Calculated properties

Q: What does ωB97M-V//ωB97X-D3(BJ) give for the gas-phase ion-pair formation e⁻ + CHCl → CCl⁺ + H⁻ + e⁻ (remark: not checked against measurements; a ground state's spin is unsure)?
A: The thermochemical threshold energy at 0 K is 11.40 eV.

Q: What does rev-vdW-DF2 + harmonic transition-state theory give for outward migration of oxygen at the Al/Ir-terminated (110) surface of IrAl (O coverage 2.0 nm⁻², lowest-energy subsurface site (depth ≤ 2.15 Å) → lowest-energy adsorption site) (remark: not checked against measurements)?
A: The log10 of the rate constant in s⁻¹ (200 °C) is 12.1, the log10 of the rate constant in s⁻¹ (300 °C) is 12.3 and the log10 of the rate constant in s⁻¹ (400 °C) is 12.5.

Task: estimate the PBEsol on r²SCAN geometries result for the γ-line for a rigid shift of 1/3[-12-10] on the (10-10) plane of Ge in P63/mmc, no. 194 (interplanar spacing 2.31 Å at the slip plane) (remark: not checked against measurements).
Answer: unstable stacking fault energy (relaxed only along the normal) 1155 mJ/m²

Q: What does PBE0-D3(BJ)//ωB97X-D3(BJ) give for the pre-reactive complex of the abstraction PtCl2(CO)2 + CH3 → PtCl(CO)2 + CH3Cl in the gas phase (doublet spin state) (remark: not checked against measurements; strong spin-orbit coupling is left out)?
A: The enthalpy at 298 K relative to the separated reactants is -18.3 kJ/mol.

Task: estimate the r²SCAN+rVV10 result for the reaction Si-H + H2S → Si-SH + H2 of one molecule with one Si-H bond in amorphous SiN:H containing 20 at.% hydrogen (modeled as Si44N62H26) (at one 1.48 Å bond picked for a low transition state, with the attacked Si bonded to 1 H and 3 N, and the leaving H to 1 Si, at the transition state) (remark: the glass is a bond-switching model; other bonds change too).
Answer: Bader charge of the attacked Si 2.98 e, Bader charge of the leaving H -0.20 e, Bader charge of the molecule's S -0.57 e and Bader charge of the transferred H 0.05 e

Q: What does HSE06 on r²SCAN geometries give for an O atom (bonded to 2 Ga and 1 Zn; 3.70 Å from the defect) at interstitial H (charge -1; as H on metal; nearest metals Zn at 1.7 Å, In at 2.0 Å, Zn at 2.1 Å, Ga at 2.7 Å and Ga at 3.4 Å) in a-InGaZnO4 model prepared by cooling at 270 K/ps (remark: such values missed their lab check; a learned potential made the glass; usually not the lowest form at this charge)?
A: The quadrupole coupling C_Q of ¹⁷O is 6.35 MHz.

Q: What does r²SCAN+rVV10 give for MgCp2 adsorbed on Si(111), with one H on each top Si atom (non-dissociative adsorption, θ = 0.87 nm⁻²) (remark: not checked against measurements)?
A: The adsorption energy (negative if bound) is -0.35 eV.

Q: What does r²SCAN with semicore states give for an O atom (bonded to 2 In and 1 Zn at 1.93 to 2.17 Å) in a-InGaZnO (In:Ga:Zn = 1:1:2) (defect-free quenched configuration #2) (remark: such values missed their lab check; a learned potential made the glass)?
A: The quadrupole coupling C_Q of ¹⁷O is 6.29 MHz.

Q: What does HISS give for an O vacancy in Si2N2O in Cmc21, no. 36 (total magnetization (μB): 0 for q = 0, 1 for q = -1) (remark: this method missed its lab check)?
A: The transition level above valence band (0/-1) is 6.40 eV and the transition level below conduction band (0/-1) is 1.03 eV.

Q: What does B2GP-PLYP-D3(BJ)//ωB97X-D3(BJ) give for dissociative ionization of gaseous SiF2(OSiH3) by electron impact to give SiF2, rearranged SiH3O⁺ and 2 outgoing electrons (remark: not checked against measurements)?
A: The thermochemical threshold energy at 0 K is 9.86 eV.

Task: estimate the rev-vdW-DF2//r²SCAN+rVV10 result for the reaction [C5H7O2]* + Mo(PhEt)2 → [C5H7O2]Mo(PhEt)* + PhEt (Mo(PhEt)2 = bis(ethylbenzene)molybdenum) at a full inhibitor layer of acetylacetone (enol) (bound by Hacac → C5H7O2* + ½ H2; 3.3 per nm²), less one molecule per cell, on bare Mo(110) (1.54 nm² cell) (remark: not checked against measurements; a spectator ligand has slipped on or left its metal).
Answer: reaction energy (from the separated reactants to the adsorbed products) -0.29 eV

Task: estimate the transition-state theory on optB88-vdW//r²SCAN+rVV10 result for HfCl4 adsorbed on a full inhibitor layer of pyridine (bound by pyridine → C5H4N* + ½ H2; 4.7 per nm²) on bare Cu(111) surface (supercell area 1.48 nm², p_gas = 10 Pa) (remark: not checked against measurements; with estimated vibrations).
Answer: log10 of the equilibrium fractional coverage by the intact molecule, ignoring reactions (250 °C) -8.7

Task: estimate the ωB97M-V/SMD//B3LYP-D4 result for Si–Cl bond cleavage by F⁻ in SiH(SiH3)2–Cl (a cluster model of halogen-etched silicon) in aqueous solution (plus 3 explicit H2O, etchant conc. 1 M, proceeding associatively) (remark: this method missed its lab check; no saddle was found, so a constrained structure stands in for it).
Answer: Gibbs energy of the second transition state relative to the separated reactants (Si-Cl breaks, 25 °C) -0.3 kJ/mol

Task: estimate the LAK on r²SCAN geometries result for an O atom (neighbours Ga at 1.89 Å (which has 5 O), Ga at 1.90 Å (4 O), Ga at 1.93 Å (4 O); 3.84 Å from the defect) at an O vacancy (charge +2; the missing O was bonded to 3 Ga; nearest metals Ga at 1.7 Å, Ga at 2.0 Å, Ga at 2.0 Å, Ga at 3.0 Å and Ga at 3.5 Å) in amorphous Ga2O3 (remark: such values missed their lab check; a learned potential made the glass; includes a lasting rearrangement of the glass).
Answer: quadrupole coupling C_Q of ¹⁷O 6.54 MHz and field-gradient asymmetry η 0.24

Task: estimate the PBEsol result for Cl migration by the interstitial mechanism in wurtzite BeO in P63mc (path: the lowest for long-range travel, charge -1) (remark: a rival form or path lies close; not checked against measurements).
Answer: migration volume (positive if pressure raises the barrier) 1.2 Å³, slope of the migration barrier with tensile biaxial strain in the (001) plane -107 meV/%, slope of the migration barrier with tensile strain under uniaxial stress along [100] (minimum over orientations) -121 meV/% and slope of the migration barrier with tensile strain under uniaxial stress along [100] (maximum over orientations) 53 meV/%

Q: What does a mean-field microkinetic model on RPBE//rev-vdW-DF2 (worse than guessing on published processes) give for thermal ALD of RuSi on Ru/Si-terminated CsCl-type RuSi(110) from Ru(acac)3, then SiH2I2 (doses: 10 Pa for 2 s then 100 Pa for 10 s, with 5 s purges, acac: acetylacetonate) (remark: this model missed its lab check; the model has no sink for the precursor's carbon, so any that stays limits growth; saturation is unsure, as dense layers rebuild the surface; no growth of RuSi; that may be false, as this functional puts deposition too far uphill)?
A: The net Ru growth per cycle (100 °C) is 0.00 atoms/nm², the net Si growth per cycle (100 °C) is 0.00 atoms/nm², the net Ru growth per cycle (200 °C) is 0.00 atoms/nm², the net Si growth per cycle (200 °C) is 0.00 atoms/nm², the net Ru growth per cycle (300 °C) is 0.00 atoms/nm² and the net Si growth per cycle (300 °C) is 0.00 atoms/nm².

Task: estimate the TASK on r²SCAN+rVV10 geometries result for Br-doped 2H-WS2 (P63/mmc, 6.25% of S sites substituted, 2.3×10²¹ cm⁻³) (ordered uncharged dopants in a bulk layered crystal, r2SCAN+rVV10-optimized lattice of the undoped material, spin-orbit effects ignored) (remark: not checked against measurements; its carriers are neither clearly free nor bound; the conduction band edge is ill-defined).
Answer: shift on doping of the lowest level into which the conduction band edge splits -0.499 eV, spectral weight of the lowest level into which the conduction band edge splits 23 %, shift on doping of the second-lowest level into which the conduction band edge splits -0.224 eV, spectral weight of the second-lowest level into which the conduction band edge splits 28 %, shift on doping of the third-lowest level into which the conduction band edge splits -0.087 eV and spectral weight of the third-lowest level into which the conduction band edge splits 30 %

Q: What does transition-state theory on optB88-vdW//r²SCAN+rVV10 give for RuO4 adsorbed on a full inhibitor layer of CF3COOH (bound by CF3COOH → C2O2F3* + ½ H2; 6.3 per nm²) on bare Ru(0001) surface (supercell area 1.57 nm², p_gas = 10 Pa) (remark: not checked against measurements; it binds more strongly between the inhibitors; with estimated vibrations)?
A: The log10 of the equilibrium fractional coverage by the intact molecule, ignoring reactions (250 °C) is -9.1.

Q: What does PBEsol ΔSCF on r²SCAN+rVV10 geometries give for a Cl atom (bonded to Al; accepting an H bond from N; one of 3 alike) of intact adsorbed AlCl3 on AlN(0001), with NH2 on three in four of the top Al atoms and NH3 on the rest (coverage 1.00 per nm²) (remark: its lab check passed, but had no case like this; the slab has an unscreened polarization field; the slab's own field lowers the top's lines by roughly 0.55 eV against the substrate's)?
A: The core-level Cl 2p3/2 binding energy (from the vacuum level of the adsorbate-free surface, calibrated to one measured line) is 201.48 eV.

Q: What does transition-state theory with Eckart tunneling on r²SCAN-D4//ωB97X-D3(BJ) give for the gas-phase reaction Si(CH3)3(NHSi(CH3)3) + Si(OH)2(OSiH3)2 → Si(CH3)3(OSi(OH)(OSiH3)2) + Si(CH3)3(NH2) (second reactant: a molecular model of a geminal silanol; surface modeled: silica) (remark: not checked against measurements)?
A: The log10 of the rate constant in cm³ molecule⁻¹ s⁻¹ (100 °C, high-pressure limit) is -26.1, the log10 of the rate constant in cm³ molecule⁻¹ s⁻¹ (200 °C, high-pressure limit) is -24.5, the log10 of the rate constant in cm³ molecule⁻¹ s⁻¹ (300 °C, high-pressure limit) is -23.4 and the log10 of the rate constant in cm³ molecule⁻¹ s⁻¹ (400 °C, high-pressure limit) is -22.7.

Q: What does ωB97M-V//ωB97X-D3(BJ) give for the bimolecular gas-phase exchange BBr3 + AlCl3 → BBr2Cl + AlBrCl2 (remark: not checked against measurements)?
A: The transition-state enthalpy at 298 K (relative to the separated reactants, singlet path, step 1 of 2) is -25.1 kJ/mol.

Task: estimate the r²SCAN+rVV10 result for the reaction Al-O + H2O → Al-OH + H-O of one molecule with one Al-O bond in amorphous Al2O3 network (for one 1.72 Å Al–O bond chosen for its low-energy transition state, attacked Al coordinated by 4 O, leaving O by 3 Al, Al–O–Al angles 127° and 148° to that bond) (remark: not checked against measurements; a learned potential made the glass; other bonds change too; the search is unsure in glasses with a metal; includes a lasting rearrangement of the glass).
Answer: energy of the molecule beside the bond before it reacts (relative to the free gas and the empty glass) -0.91 eV

Q: What does LAK on r²SCAN geometries give for a Zn atom (neighbours O at 1.93, 1.99, 2.02 and 2.05 Å; nearest metal Zn at 2.96 Å; 2.33 Å from the defect) at interstitial H (charge +1; as a hydroxyl; nearest metals Zn at 2.3 Å, Zn at 2.4 Å, Zn at 2.5 Å, Zn at 2.7 Å and Zn at 2.7 Å) in amorphous gallium-zinc oxide (1:5 Ga:Zn) (remark: such values missed their lab check; a learned potential made the glass; includes a lasting rearrangement of the glass)?
A: The quadrupole coupling C_Q of ⁶⁷Zn is 33.3 MHz and the field-gradient asymmetry η is 0.29.

Q: What does HSE06 + transition-state theory with a kT/h prefactor give for a regular In-O bond near the interface of amorphous SiO2 on amorphous InGaZnO4 (model 2) (0.4 Å into the amorphous SiO2 from interface 1, total charge 0, reaction: In-O + HF → In-F + H-O) (remark: one path at one site in one model; the bonds that change differ from those named; not checked against measurements)?
A: The log10 of the zero-point-corrected forward rate per second (at 125 °C) is -4.9 and the log10 of the zero-point-corrected forward rate per second (at 400 °C) is 2.6.